BCl3 on the hydrogen-terminated diamond (111) surface (one H per top-layer C atom), molecular adsorption, coverage 1.14 nm⁻²; HSE06-D3//r²SCAN+rVV10 (remark: not checked against measurements); adsorption energy, defined as E(adsorbate/surface) − E(surface) − E(free adsorbate): -0.37 eV
IrCl3 adsorbed on Ir(111) precovered with 7.8 NH per nm², 1.03 nm² cell; rev-vdW-DF2 (remark: this method missed its lab check on clean surfaces; the layer rearranges into a higher form than its reference, and a lower one may exist; an adsorbed state may be short-lived; the layer has a lower arrangement that the search missed); energy of adsorption (negative = exothermic): -4.21 eV
Al(N(CH3)2)I2 adsorbed on Al/Cu-terminated θ-CuAl2(101); RPBE//rev-vdW-DF2 (remark: the same calculation in rev-vdW-DF2 missed its lab check); energy of adsorption (negative = exothermic): -0.95 eV; formation energy w.r.t. Al(s) + CH4(g) + NH3(g) + HI(g) + H2(g): -0.75 eV
CH2CCH2 adsorbed on Si-terminated IrSi(011) (axes b < a < c) carrying 16.5 preadsorbed Si per nm², in-plane cell area 1.57 nm²; RPBE//rev-vdW-DF2 (remark: the same calculation in rev-vdW-DF2 missed its lab check on clean surfaces; the surface itself rearranges); energy of adsorption (negative = exothermic): -1.84 eV; adsorption energy relative to that on the clean surface (positive = destabilized): -0.91 eV
atom of fluorine bound to the aluminum-terminated (110) face of Al3Ti already covered with 10.7 carbon atoms per square nanometer, in-plane cell area 1.4 nm²; optB88-vdW//rev-vdW-DF2 (remark: the same calculation in rev-vdW-DF2 missed its lab check on clean surfaces; the surface itself rearranges; the layer rearranges into a lower form than its reference; the layer has a lower arrangement that the search missed; may include a further rebuilding of the surface); energy of adsorption (negative = exothermic): -6.41 eV
Si3H8 on C6H6-precovered (1.8 nm⁻²) Si-terminated tetragonal MoSi2(112), in-plane cell area 1.65 nm²; rev-vdW-DF2 (remark: this method missed its lab check on clean surfaces); energy of adsorption (negative = exothermic): -0.68 eV
NH2 on unpassivated ZrN(100), molecular adsorption, coverage 0.73 nm⁻²; r²SCAN+rVV10 (remark: this method missed its lab check; the program warned about an electronic state); adsorption energy, defined as E(adsorbate/surface) − E(surface) − E(free adsorbate): -3.58 eV
SiHCl3* on CsCl-structured RuSi(110), Ru/Si-terminated, precovered with 14.4 Si nm⁻², in-plane cell area 0.97 nm²; r²SCAN+rVV10//rev-vdW-DF2 (remark: the same calculation in rev-vdW-DF2 missed its lab check on clean surfaces); energy of adsorption (negative = exothermic): -0.43 eV
WCl5 adsorbed on the clean La2O3(0001) surface of the hexagonal phase, molecular adsorption, coverage 0.83 nm⁻²; HSE06-D3//r²SCAN+rVV10 (remark: not checked against measurements); adsorption energy, defined as E(adsorbate/surface) − E(surface) − E(free adsorbate): -4.24 eV
SiMe3Cl adsorbed on amorphous Si3N4 with 4.3 F and 4.3 NH per nm², molecular adsorption, coverage 0.86 nm⁻²; ωB97M-V//r²SCAN+rVV10 (remark: not checked against measurements; one small patch, and a learned potential made the glass; the surface is metastable, as it has a lower form); adsorption energy, defined as E(adsorbate/surface) − E(surface) − E(free adsorbate): -0.71 eV
Ru(CH2CHCH2)2(cod) adsorbed on Ru(0001) precovered with 7.5 CO per nm², 1.59 nm² cell, cod: 1,5-cyclooctadiene; RPBE//rev-vdW-DF2 (remark: the same calculation in rev-vdW-DF2 missed its lab check on clean surfaces); energy of adsorption (negative = exothermic): 1.76 eV
CH3OH adsorbed on the (211) face of rhodium already covered with 1.7 cyclopentadienyl ligands per square nanometer, in-plane cell area 1.78 nm²; rev-vdW-DF2 (remark: this method missed its lab check on clean surfaces; the search may have missed a lower arrangement of the layer); energy of adsorption (negative = exothermic): -0.71 eV
MgCp2 adsorbed on a free monolayer of h-BN, molecular adsorption, coverage 0.74 nm⁻²; r²SCAN+rVV10 (remark: not checked against measurements); adsorption energy, defined as E(adsorbate/surface) − E(surface) − E(free adsorbate): -0.44 eV
ZrCl4(ads) on freestanding ML-MoSe2, molecular adsorption, coverage 0.66 nm⁻²; ωB97M-V//r²SCAN+rVV10 (remark: not checked against measurements); adsorption energy, defined as E(adsorbate/surface) − E(surface) − E(free adsorbate): -0.57 eV
SiH2Cl2 on F-covered, Si-terminated TiSi2(111) (C54 phase, F coverage 15.4 nm⁻²), in-plane cell area 1.36 nm²; r²SCAN+rVV10//rev-vdW-DF2 (remark: the same calculation in rev-vdW-DF2 missed its lab check on clean surfaces; the surface itself rearranges; the layer rearranges into a lower form than its reference; may include a further rebuilding of the surface); energy of adsorption (negative = exothermic): -0.39 eV
EtSH adsorbed on GaAs(110), with one OH on each top Ga and one H on each top As, molecular adsorption, coverage 0.74 nm⁻²; rev-vdW-DF2//r²SCAN+rVV10 (remark: not checked against measurements; the surface is metastable, as it has a lower form; at best metastable, as a reacted form is lower in r2SCAN+rVV10); adsorption energy, defined as E(adsorbate/surface) − E(surface) − E(free adsorbate): -0.53 eV
SiH2Cl2 adsorbed on Ni/Si-terminated NiSi(111) precovered with 1.9 (EtCp) per nm², 1.54 nm² cell; rev-vdW-DF2 (remark: this method missed its lab check on clean surfaces; an adsorbed state may be short-lived); energy of adsorption (negative = exothermic): -0.47 eV
IrCl(CO)3 adsorbed on Al/Ir-terminated IrAl(110) precovered with 15.6 Ir per nm², 1.02 nm² cell; rev-vdW-DF2 (remark: this method missed its lab check on clean surfaces; it may split as it lands); energy of adsorption (negative = exothermic): -4.09 eV
CH3 adsorbed on Al-terminated γ-TiAl(110) precovered with 4.4 N(CH3)2 per nm², in-plane cell area 1.37 nm²; r²SCAN+rVV10//rev-vdW-DF2 (remark: the same calculation in rev-vdW-DF2 missed its lab check on clean surfaces; the slab's lower magnetic state isn't used); energy of adsorption (negative = exothermic): -1.58 eV; adsorption energy relative to that on the clean surface (positive = destabilized): 0.10 eV
Ti(NMe2)4 adsorbed on GaN(0001), with NH2 on three in four of the top Ga atoms and NH3 on the rest, molecular adsorption, coverage 0.95 nm⁻²; HSE06-D3//r²SCAN+rVV10 (remark: not checked against measurements; the slab has an unscreened polarization field); adsorption energy, defined as E(adsorbate/surface) − E(surface) − E(free adsorbate): -0.74 eV
MoH2Cp2 adsorbed on Mo(321) precovered with 1.8 (Cp) per nm², in-plane cell area 1.67 nm²; optB88-vdW//rev-vdW-DF2 (remark: the same calculation in rev-vdW-DF2 missed its lab check on clean surfaces; an adsorbate's ring lies on the surface, and has nearly left its metal; an adsorbed state may be short-lived; it may split as it lands); energy of adsorption (negative = exothermic): -3.11 eV; adsorption energy relative to that on the clean surface (positive = destabilized): 1.21 eV
MoCl5 adsorbed on Si-terminated Mo3Si(110) with 8.9 × 10¹⁴ atoms/cm² of predeposited Si, in-plane cell area 1.35 nm²; r²SCAN+rVV10//rev-vdW-DF2 (remark: the same calculation in rev-vdW-DF2 missed its lab check on clean surfaces; it may split as it lands); energy of adsorption (negative = exothermic): -3.09 eV; adsorption energy relative to that on the clean surface (positive = destabilized): 0.81 eV
SiH3(NMe2) adsorbed on bare Re(0001), molecular adsorption, coverage 0.95 nm⁻²; vdW-DF2 (remark: the same calculation in r2SCAN+rVV10 missed its lab check); adsorption energy, defined as E(adsorbate/surface) − E(surface) − E(free adsorbate): -1.73 eV
C2H6 at the mono-Cl-terminated Si(111) surface, one Cl per topmost Si, molecular adsorption, coverage 0.87 nm⁻²; ωB97M-V//r²SCAN+rVV10 (remark: not checked against measurements); adsorption energy, defined as E(adsorbate/surface) − E(surface) − E(free adsorbate): -0.19 eV